DFT results

Compound  System  Theory  Remark  Result
amorphous 2:3:1 indium-gallium-zinc oxide  Ga atom (neighbours O at 1.81, 1.86, 1.86 and 1.90 Å; nearest metal Ga at 2.94 Å), pristine, quenched model 8  LAK ΔSCF on r²SCAN geometries  not checked against measurements; a learned potential made the glass  Ga 2p chemical shift in binding energy, referenced to the average of all Ga sites in the defect-free film 0.33 eV
SiO₂ on (11̄00)-oriented GaN  Ga atom (bonded to 3 N at 1.93 to 1.96 Å; 1.9 Å from the defect's centre; 4.4 Å into the GaN from the interface) (the lower in binding energy of 2 such) at an N vacancy (charge +1; 3.4 Å into the GaN from the interface) in a stack  r²SCAN ΔSCF on HSE06 geometries  atoms' shifts narrowly missed their lab check; one small model of the interface  shift in the gallium 2p core-electron binding energy from its mean inside the pristine GaN 0.50 eV
amorphous oxide of Ga and Zn in the atomic ratio 1:2  Ga atom (neighbours O at 1.83, 1.84, 1.87 and 1.89 Å; nearest metal Zn at 3.08 Å; 1.97 Å from the defect) at an O vacancy (charge +2; the missing O was bonded to 1 Ga and 2 Zn; nearest metals Zn at 2.0 Å, Ga at 2.0 Å, Zn at 2.2 Å, Ga at 3.2 Å and Zn at 3.2 Å)  HSE06 ΔSCF on r²SCAN geometries  not checked against measurements; a learned potential made the glass; includes a lasting rearrangement of the glass; without the cell's charged background, about 0.2 eV higher per unit of positive charge  Ga 2p chemical shift in binding energy, referenced to the average of all Ga sites in the defect-free film 0.33 eV
amorphous oxide of In and Ga in the atomic ratio 1:5  Ga atom (neighbours O at 1.83, 1.83 and 1.84 Å; H at 1.67 Å; nearest metal Ga at 2.98 Å; 1.67 Å from the defect) at an O vacancy holding one H (charge +1; as H on metal; the missing O was bonded to 3 Ga; nearest metals Ga at 1.9 Å, Ga at 2.2 Å, Ga at 2.5 Å, Ga at 3.4 Å and Ga at 3.4 Å)  HSE06 ΔSCF on r²SCAN geometries  not checked against measurements; a learned potential made the glass; includes a lasting rearrangement of the glass; without the cell's charged background, about 0.2 eV higher per unit of positive charge  Ga 2p chemical shift in binding energy, referenced to the average of all Ga sites in the defect-free film -0.01 eV
amorphous In-Ga-Zn oxide (In:Ga:Zn = 3:2:1)  Ga atom (neighbours O at 1.88, 1.94, 1.99, 2.14 and 2.19 Å; H at 1.73 Å; nearest metal In at 2.89 Å; 1.73 Å from the defect) at interstitial H (charge -1; as H on metal; nearest metals Ga at 1.7 Å, Ga at 1.9 Å, Ga at 2.8 Å, Ga at 2.9 Å and In at 3.3 Å)  HSE06 ΔSCF on r²SCAN geometries  not checked against measurements; a learned potential made the glass; usually not the lowest form at this charge; without the cell's charged background, about 0.2 eV higher per unit of positive charge  Ga 2p chemical shift in binding energy, referenced to the average of all Ga sites in the defect-free film -0.34 eV
amorphous 1:2:1 indium-gallium-zinc oxide  Ga atom (neighbours O at 1.79, 1.85, 1.85 and 2.00 Å; nearest metal Ga at 2.84 Å; 3.05 Å from the defect) at an O vacancy (charge +2; the missing O was bonded to 1 In and 2 Ga; nearest metals Ga at 2.0 Å, In at 2.4 Å, Ga at 3.0 Å, Ga at 3.1 Å and Ga at 3.2 Å)  r²SCAN ΔSCF  not checked against measurements; a learned potential made the glass; without the cell's charged background, about 0.2 eV higher per unit of positive charge  Ga 2p chemical shift in binding energy, referenced to the average of all Ga sites in the defect-free film 0.23 eV
amorphous oxide of Ga and Zn in the atomic ratio 2:1  Ga atom (neighbours O at 1.82, 1.85, 1.89 and 1.92 Å; nearest metal Zn at 2.63 Å; 2.88 Å from the defect) at interstitial H (charge +1; as a hydroxyl; nearest metals Ga at 2.4 Å, Ga at 2.4 Å, Ga at 2.6 Å, Ga at 2.9 Å and Ga at 2.9 Å)  r²SCAN ΔSCF  not checked against measurements; a learned potential made the glass; includes a lasting rearrangement of the glass; without the cell's charged background, about 0.2 eV higher per unit of positive charge  Ga 2p chemical shift in binding energy, referenced to the average of all Ga sites in the defect-free film 0.22 eV
amorphous 4:1:1 indium-gallium-zinc oxide  Ga atom (with a share of the trapped electrons; neighbours O at 1.86, 1.88 and 2.00 Å; nearest metal Zn at 2.44 Å; 4.07 Å from the defect) at interstitial H (charge -1; as a hydroxyl; nearest metals Zn at 2.4 Å, In at 2.7 Å, In at 3.1 Å, Ga at 3.1 Å and Ga at 3.2 Å)  r²SCAN ΔSCF  not checked against measurements; a learned potential made the glass; it may ionize in a larger cell; metals trap two of the electrons, and in HSE06 such forms are almost never as stable as charge +1; includes a lasting rearrangement of the glass; without the cell's charged background, about 0.2 eV higher per unit of positive charge  Ga 2p chemical shift in binding energy, referenced to the average of all Ga sites in the defect-free film -0.85 eV